DFT results

- kyanite (Al₂SiO₅): r2SCAN meta-GGA minimum Si–O interatomic distance 1.62 Å, minimum Al–O interatomic distance 1.82 Å
- dinickel phosphide (Ni₂P) in P6̄2m: r2SCAN meta-GGA minimum Ni–P interatomic distance 2.19 Å
- Cu₂Nb₈O₂₁ (copper niobium oxide) in C2/m: r2SCAN meta-GGA minimum Nb–O interatomic distance 1.77 Å, minimum Cu–O interatomic distance 2.08 Å
- Pb2HgO2I2 in C2/m: r²SCAN+rVV10 minimum Hg–O interatomic distance 2.07 Å, minimum Pb–O interatomic distance 2.34 Å, minimum Hg–I interatomic distance 3.29 Å
- PtSeS in R3̄m: r²SCAN+rVV10 minimum Pt–S interatomic distance 2.42 Å, minimum Pt–Se interatomic distance 2.48 Å
- LaNiCuSi₂ (lanthanum nickel copper silicide) in P4/nmm: r2SCAN meta-GGA minimum Ni–Si interatomic distance 2.35 Å, minimum Cu–Si interatomic distance 2.45 Å, minimum La–Si interatomic distance 3.13 Å
- GdAtBr2 in C2/m: r²SCAN+rVV10 minimum Gd–Br interatomic distance 2.82 Å, minimum Gd–At interatomic distance 3.14 Å
- manganese(II) metaphosphate (MnP₂O₆) in C2/c: r²SCAN+U minimum P–O interatomic distance 1.47 Å, minimum Mn–O interatomic distance 2.08 Å
- HfGe2 in Cmcm: r2SCAN meta-GGA shortest Ge–Ge bond length 2.58 Å, minimum Hf–Ge interatomic distance 2.76 Å
- LaMgGeBr in R3̄m: r²SCAN+rVV10 minimum Mg–Ge interatomic distance 2.74 Å, minimum La–Ge interatomic distance 3.04 Å, minimum La–Br interatomic distance 3.12 Å
- KHfS₂F in P2₁/m: r2SCAN meta-GGA minimum Hf–F interatomic distance 1.98 Å, minimum Hf–S interatomic distance 2.50 Å, minimum K–F interatomic distance 2.60 Å
- TaIrSe₄ (tantalum iridium selenide) in Pmn2₁: r²SCAN+rVV10 minimum Ta–Se interatomic distance 2.45 Å, minimum Ir–Se interatomic distance 2.49 Å
- silver hydrosulfide (AgSH) in Aem2: r²SCAN+rVV10 minimum H–S interatomic distance 1.35 Å, minimum Ag–S interatomic distance 2.38 Å
- barium disilicate (BaSi₂O₅) in Pnma: r2SCAN meta-GGA minimum Si–O interatomic distance 1.58 Å, minimum Ba–O interatomic distance 2.73 Å
- beta-GeSe2 in P21/c: r²SCAN+rVV10 minimum Ge–Se interatomic distance 2.35 Å
- BaIrO5 in P-1: r2SCAN meta-GGA minimum Ir–O interatomic distance 1.79 Å, minimum Ba–O interatomic distance 2.75 Å
- Ba₄Sc₃O₁₀ (barium scandium oxide) in I4/mmm: r2SCAN meta-GGA minimum Sc–O interatomic distance 2.08 Å, minimum Ba–O interatomic distance 2.66 Å
- ZnPdF₆ (zinc palladium fluoride) in R3̄: r2SCAN meta-GGA minimum Pd–F interatomic distance 1.92 Å, minimum Zn–F interatomic distance 2.01 Å
- BaAl₄Se₇ (barium aluminum selenide) in Pc: r²SCAN+rVV10 minimum Al–Se interatomic distance 2.34 Å, minimum Ba–Se interatomic distance 3.42 Å
- In₆IrO₁₂ (indium iridium oxide) in R3̄: r2SCAN meta-GGA minimum Ir–O interatomic distance 1.93 Å, minimum In–O interatomic distance 2.07 Å
- AsP in R3m: r²SCAN+rVV10 minimum As–P interatomic distance 2.42 Å
- Tl₄BiBr₇ (thallium bismuth bromide) in C2/m: r²SCAN+rVV10 minimum Bi–Br interatomic distance 2.79 Å, minimum Tl–Br interatomic distance 2.93 Å
- Ba₂LaIrO₆ (barium lanthanum iridium oxide) in P4₂/m: r2SCAN meta-GGA minimum Ir–O interatomic distance 1.92 Å, minimum La–O interatomic distance 2.32 Å, minimum Ba–O interatomic distance 2.84 Å
- Tl2InBr5 in I4mm: r²SCAN+rVV10 minimum In–Br interatomic distance 2.51 Å, minimum Tl–Br interatomic distance 3.36 Å
- Cu₆InO₈ (copper indium oxide) in Fm3̄m: r2SCAN meta-GGA minimum Cu–O interatomic distance 1.91 Å, minimum In–O interatomic distance 2.26 Å
- Ca₃Ge₂As₄ in P2₁/c: r2SCAN meta-GGA minimum Ge–As interatomic distance 2.40 Å, minimum Ca–As interatomic distance 2.97 Å
- manganese disulfide (MnS₂) in Pnnm: r2SCAN meta-GGA minimum Mn–S interatomic distance 2.37 Å
- monoclinic bismuth scandate: r2SCAN meta-GGA minimum Sc–O interatomic distance 2.08 Å, minimum Bi–O interatomic distance 2.17 Å
- ScHf6N8 in Fm-3m: r2SCAN meta-GGA minimum Sc–N interatomic distance 2.17 Å, minimum Hf–N interatomic distance 2.24 Å
- Tl₂PdI₄Br₂ in C2/m: r²SCAN+rVV10 minimum Pd–Br interatomic distance 2.49 Å, minimum Pd–I interatomic distance 2.69 Å, minimum Tl–Br interatomic distance 3.34 Å
- Cr₃N₂ (chromium nitride) in R3̄c: r2SCAN meta-GGA minimum Cr–N interatomic distance 1.97 Å
- chalcopyrite CuAlSe2 in I-42d: r2SCAN meta-GGA minimum Al–Se interatomic distance 2.40 Å, minimum Cu–Se interatomic distance 2.42 Å